First-principles data

## formation of SiH<sub>2</sub>(OH)<sub>2</sub> and SiH(GeH<sub>3</sub>)<sub>3</sub> from H<sub>2</sub>O and Si(GeH<sub>3</sub>)<sub>3</sub>(SiH<sub>2</sub>OH) in aqueous solution, undissociated molecules at 1 mol/L in pure water, no explicit solvent
r2SCAN-D4/SMD//B3LYP-D4 results
remark: checked against only a few measurements
Gibbs energy of reaction at 25 °C: -95.8 kJ/mol

## amorphous In-Ga-Zn oxide (In:Ga:Zn = 3:1:2), Zn atom (bonded to 4 O; 3.89 Å from the defect) at an O vacancy holding one H (charge +1; as H on metal; the missing O was bonded to 2 In and 2 Zn; nearest metals Zn at 1.8 Å, In at 2.1 Å, In at 2.5 Å, Zn at 2.6 Å and In at 3.1 Å)
r²SCAN results
remark: not checked against measurements; a learned potential made the glass; without the cell's charged background, about 0.2 eV higher per unit of positive charge; with the core hole its sign may differ
initial-state Zn 1s binding-energy shift (relative to its element's mean in the defect-free film): -0.11 eV
initial-state Zn 1s binding-energy shift (relative to the same atom without the defect): 0.01 eV

## diamond-cubic germanium (space group Fd-3m, #227), substitutional Sn atom, neutral, 1e20 defects/cm³
HSE06 (partly with r2SCAN force constants) + T-matrix and Boltzmann transport results
remark: the same calculation in r2SCAN missed its lab check
mean phonon-defect scattering rate from the force-constant change alone (0.5 THz): 0.0017 ns⁻¹
mean phonon-defect scattering rate from the force-constant change alone (1 THz): 0.029 ns⁻¹
mean phonon-defect scattering rate from the force-constant change alone (1.5 THz): 0.26 ns⁻¹
mean phonon-defect scattering rate from the force-constant change alone (2 THz): 5.6 ns⁻¹
mean phonon-defect scattering rate from the force-constant change alone (3 THz): 9.2 ns⁻¹
mean phonon-defect scattering rate from the force-constant change alone (4 THz): 3.0 ns⁻¹

## rock salt Al0.67Sc0.33N with Gd on 2.08% of the cation sites, stress-free, one quasi-random Al31Sc16GdN48 cell
HSE06 on r2SCAN+rVV10 geometries results
remark: the same calculation in r2SCAN+rVV10 missed its lab check
energy relative to the wurtzite phase: 133.5 meV per formula unit

## Al–CH<sub>3</sub> bond cleavage in adsorbed Al(CH<sub>3</sub>), giving Al* + CH<sub>3</sub>*, on Al/Rh-terminated RhAl(110)
harmonic transition-state theory on optB88-vdW//rev-vdW-DF2 results
remark: the same calculation in rev-vdW-DF2 missed its lab check on barriers
log10 of the forward rate constant in s⁻¹ (200 °C): -3.1
log10 of the forward rate constant in s⁻¹ (300 °C): -0.4
log10 of the forward rate constant in s⁻¹ (400 °C): 1.4
log10 of the backward rate constant in s⁻¹ (300 °C, per site at unit coverages): 9.2

## gas-phase ion-pair formation e⁻ + ZrCpBr2 → ZrBr2⁺ + Cp⁻ + e⁻
ωB97M-V//ωB97X-D3(BJ) results
remark: not checked against measurements
thermochemical threshold energy at 0 K: 10.18 eV

## bare (110) face of tungsten, reaction [C5H14NSi]* + HfCl4 → Cl* + [C5H14NSi]HfCl3* at a full inhibitor layer of (dimethylamino)trimethylsilane (bound by SiMe3(NMe2) → SiC5H14N* + ½ H2; 2.0 per nm²), 1.48 nm² cell
r2SCAN+rVV10 results
Bader charge of the reacting W atom at the transition state: 0.11 e
Bader charge of the reacting N atom at the transition state: -1.54 e
Bader charge of the reacting Hf atom at the transition state: 1.93 e
Bader charge of the reacting Cl atom at the transition state: -0.64 e

## non-crystalline InGaZnO<sub>4</sub>, O atom (bonded to 2 In and 2 Zn; 3.76 Å from the defect) at an O vacancy (charge 0; the missing O was bonded to 1 In, 1 Ga and 1 Zn; nearest metals Ga at 1.8 Å, In at 2.1 Å, Zn at 2.4 Å, Ga at 2.8 Å and Ga at 3.2 Å)
r²SCAN results
remark: not checked against measurements; a learned potential made the glass; it may ionize in a larger cell; with the core hole its sign may differ
initial-state O 1s binding-energy shift (relative to its element's mean in the defect-free film): 0.29 eV
initial-state O 1s binding-energy shift (relative to the same atom without the defect): 0.15 eV

## zinc blende gallium antimonide (space group F-43m, #216)
HSE06 (as a correction to r2SCAN forces) results
lattice constant a: 6.103 Å
experimental value: a = 6.096 Å (300 K)

## restructured hydroxylated hexagonal La<sub>2</sub>O<sub>3</sub>(0001) carrying OH, following ligand exchange of 2.5 OH nm⁻² for Br, reaction OH(surface) + 1/2 Br2(g) → Br(surface) + 1/2 O2(g) + 1/2 H2(g), 1.20 nm² cell
r2SCAN+rVV10 results
remark: not checked against measurements; a rebuilt layer, which a real surface needn't reach
mean reaction energy (from zero up to this coverage): 0.70 eV

## gallium(III) arsenide (space group F-43m, #216), interstitial H at the coherent twin boundary on (111), a rotation twin, charge +1
r2SCAN (VASP) results
remark: not checked against measurements; uncertain by about 0.005 eV from the potential step across the fault
segregation energy (on the lowest site in the fault, negative if bound, from the side of the polar fault on which the guest's energy is lower): -0.055 eV

## surface step IrF* + H* → Ir* + HF* on the Ir(211) surface
RPBE//rev-vdW-DF2 results
remark: the saddle is only one stage's, and another may be higher; DFT didn't follow the whole path
activation barrier from the separately adsorbed reactants: 1.44 eV